{"formula": "elementary step AlH(CH3)2* → Al(CH3)2* + H* over Al/Rh-terminated RhAl(110) with 15.8 Al adatoms per nm²", "case": "A = 1.01 nm²", "xc": "rev-vdW-DF2", "remark": "this method puts whole depositions too far uphill; the surface itself rearranges", "reaction energy (each species adsorbed separately) [eV]": 0.23}
{"formula": "reaction ZrCpCl3* + H* → ZrCl3* + CpH* on Si-terminated ZrSi2(021) (axes c < a < b)", "xc": "r2SCAN+rVV10//rev-vdW-DF2", "remark": "this method puts whole depositions too far uphill", "reaction energy (each species adsorbed separately) [eV]": 0.00}
{"formula": "elementary step Al(CH3)3Cl* → Al(CH3)3* + Cl* on D0₂₃-type ZrAl3(110) with Al termination", "xc": "RPBE//rev-vdW-DF2", "remark": "this method puts whole depositions too far uphill", "reaction energy (each species adsorbed separately) [eV]": -0.41}
{"formula": "loss of one I atom from adsorbed CH3CH2I to the Rh(111) surface, leaving C2H5* and I*, at a PF3 precoverage of 3.0 per nm²", "case": "A = 1.01 nm²", "xc": "r2SCAN+rVV10//rev-vdW-DF2", "remark": "not checked against measurements; the slab's lower magnetic state isn't used", "reaction energy (each species adsorbed separately) [eV]": -1.36}